Computed values

## Rb2BiCu3F12 (No. 166)
DFT-r2SCAN results
magnetic moment: 0.22 Bohr magnetons per atom

## Ag6IF12 (No. 148)
DFT-r2SCAN results
magnetic moment: 0.05 Bohr magnetons per atom

## K4AgCu3F12 (No. 229)
DFT-r2SCAN results
magnetic moment: 0.00 Bohr magnetons per atom

## ordered Hf1.5Ti0.5Rh (No. 123)
DFT-r2SCAN results
magnetic moment: 0.00 Bohr magnetons per atom

## NbCoRuZn (No. 216)
DFT-r2SCAN results
magnetic moment: 0.00 Bohr magnetons per atom

## Sr3HfV2O9 (C2)
r2SCAN+U results
magnetic moment: 0.00 Bohr magnetons per atom

## Y5Mg4Hf (P4/mmm)
DFT-r2SCAN results
magnetic moment: 0.07 Bohr magnetons per atom

## Nb2CrFe3 (P63/mmc)
DFT-r2SCAN results
magnetic moment: 0.14 Bohr magnetons per atom

## AcCrPoO6 (No. 163)
DFT-r2SCAN results
magnetic moment: 0.00 Bohr magnetons per atom

## CsCrCl3 (No. 15)
r2SCAN+U+rVV10 results
magnetic moment: 0.00 Bohr magnetons per atom

## FeRh2 (No. 141)
DFT-r2SCAN results
magnetic moment: 0.00 Bohr magnetons per atom

## Na2NpI8 (C2/m)
r2SCAN+rVV10 results
magnetic moment: 0.22 Bohr magnetons per atom